Calculated properties

1. Sn8Si4Ge11N (Amm2): BEEF-vdW DOS within ~0.4 eV of E_F 0.216 states/eV per atom
2. D022 TaAl3 (I4/mmm), La substituting for Ta, 1 in 9: HSE DOS within ~0.4 eV of E_F 0.167 states/eV per atom
3. AgCu6 (R-3): v2-sregTM DOS within ~0.4 eV of E_F 0.298 states/eV per atom
4. Ti₆Cu₅Al (P4mm, No. 99), neutral vacancy on the copper sublattice (site 1 of 5), 48-atom cell: r2SCAN+rVV10 DOS within ~0.4 eV of E_F 0.543 states/eV per atom
5. stannous sulfide (Amm2, No. 38), chlorine on the sulfur site (4-fold site), 1 in 12: HSE DOS within ~0.4 eV of E_F 0.134 states/eV per atom
6. Y₂Sc₁₂Se₁₅S (P-4m2, No. 115): AM05 DOS within ~0.4 eV of E_F 0.454 states/eV per atom
7. Sr2PtZn7 (C222), Au substituting for Zn (site 4 of 5), 1 in 21: vdW-DF2 DOS within ~0.4 eV of E_F 0.448 states/eV per atom
8. CsCl-type CoSi (Pm-3m): AM05 DOS within ~0.4 eV of E_F 0.735 states/eV per atom, spin polarization near the Fermi level -28.22 %, highest spin magnetic moment among all atomic sites 0.432 μ_B
9. Ga₃AlN₂P₂ (R3m, No. 160), carbon on the nitrogen site (next to 4 Ga), 25% C: HSE DOS within ~0.4 eV of E_F 0.123 states/eV per atom
10. Ca2IrNi4Sb3 (C222), Cu substituting for Ni (site 3 of 3), 1 in 12: HISS DOS within ~0.4 eV of E_F 0.498 states/eV per atom
11. TaMnNi3Rh3 (Amm2): r2SCAN+rVV10 DOS within ~0.4 eV of E_F 0.713 states/eV per atom, spin polarization near the Fermi level -5.98 %, highest spin magnetic moment among all atomic sites 3.750 μ_B
12. Ga₃Al₃NAs₅ (Pm, No. 6), neutral gallium-on-aluminum antisite defect (next to 1 N), 24-atom cell: r²SCAN DOS within ~0.4 eV of E_F 0.018 states/eV per atom
13. Ta₃Nb₅P₈ (Cm, No. 8), bismuth on the phosphorus site (site 4 of 8), 1 in 16: r2SCAN+SOC DOS within ~0.4 eV of E_F 0.217 states/eV per atom
14. Ti₃AlC (C2/m, No. 12), gold on the aluminum site, 1 in 7: r²SCAN DOS within ~0.4 eV of E_F 0.629 states/eV per atom
15. Ti₂Ru₄PtAl₃ (Cm, No. 8), gallium on the aluminum site (next to 3 Al, 8 Ru and 3 Ti), 1 in 9: r2SCAN+SOC DOS within ~0.4 eV of E_F 0.338 states/eV per atom
16. TiCr₂ (Fd-3m, No. 227), manganese on the chromium site, 1 in 16: TM DOS within ~0.4 eV of E_F 0.644 states/eV per atom
17. Mn₆Co₅Ni (Immm, No. 71): r²SCAN DOS within ~0.4 eV of E_F 0.703 states/eV per atom, spin polarization near the Fermi level 70.10 %, highest spin magnetic moment among all atomic sites 3.225 μ_B
18. Mg₄IrPtAl₂ (P-6m2, No. 187), palladium on the platinum site, 1 in 4: r2SCAN+SOC DOS within ~0.4 eV of E_F 0.418 states/eV per atom
19. MgCu2-type YbNi₂: AM05 DOS within ~0.4 eV of E_F 0.804 states/eV per atom
20. MgPt₆Sn (P4/mmm, No. 123), neutral magnesium-on-tin antisite defect, 32-atom cell: MS0 DOS within ~0.4 eV of E_F 0.619 states/eV per atom
21. Ni2B (Fm-3m), neutral B vacancy, 24-atom cell: SCAN DOS within ~0.4 eV of E_F 0.529 states/eV per atom
22. Pt₂Te₃ (R-3m, No. 166), cadmium on the platinum site (next to 3 Pt and 3 Te), 1 in 16: HSE06+D3(BJ) DOS within ~0.4 eV of E_F 0.235 states/eV per atom
23. InBPAs (Pmm2), neutral In vacancy, 32-atom cell: TM DOS within ~0.4 eV of E_F 0.168 states/eV per atom
24. CaMg₄Au₂ (P4₂/mnm, No. 136), neutral magnesium-on-gold antisite defect, 28-atom cell: rev-vdW-DF2 DOS within ~0.4 eV of E_F 0.428 states/eV per atom
25. Sc₈Te (P-62m, No. 189), neutral vacancy on the scandium sublattice (11-fold site), 27-atom cell: r2SCAN+D3(BJ)-ATM+SOC DOS within ~0.4 eV of E_F 1.127 states/eV per atom
26. PtZn₃ (I4/mmm, No. 139), iridium on the platinum site, 1 in 9: HSE DOS within ~0.4 eV of E_F 0.193 states/eV per atom
27. Ti₃Ta₂Al₂C₃ (R3m, No. 160), tin on the aluminum site (next to 6 Al, 3 Ta and 3 Ti), 1 in 8: HSE DOS within ~0.4 eV of E_F 0.262 states/eV per atom
28. ZrIr₂Pd (P4/mmm, No. 123), tungsten on the zirconium site, 1 in 8: r²SCAN DOS within ~0.4 eV of E_F 0.640 states/eV per atom
29. PtNi3CuAl3 (P4mm), Ag substituting for Pt, 1 in 4: HSE DOS within ~0.4 eV of E_F 0.277 states/eV per atom
30. D019 Ti₃In, lead on the titanium site, 1 in 18: GGA-PBEsol (remark: doubtful: the average over energy may be far from the value at the Fermi level itself, and can even change the other way) DOS within ~0.4 eV of E_F 1.226 states/eV per atom
31. Cu₄TlS₃ (P4/mmm, No. 123), neutral copper self-interstitial, 32-atom cell: HISS DOS within ~0.4 eV of E_F 0.306 states/eV per atom
32. Hf2TaSSe5 (P3m1), neutral Se vacancy (site 5 of 5), 36-atom cell: rVV10 DOS within ~0.4 eV of E_F 0.413 states/eV per atom